Computed values

SiI2N(CH3)2 adsorbed on Si-terminated hexagonal MoSi2(10-11); rev-vdW-DF2; maximum Si-I bond length within the adsorbate 2.71 angstrom